Computed values

Task: estimate the DD-RSH-CAM + a hydrogenic model with r2SCAN's band mass result for vanadium on the Mo site in rhombohedral molybdenum disulfide (remark: less sure for a partly filled d or f shell; this method missed its lab check).
Answer: transition level above valence band (0/-1) 0.08 eV and transition level below conduction band (0/-1) 1.24 eV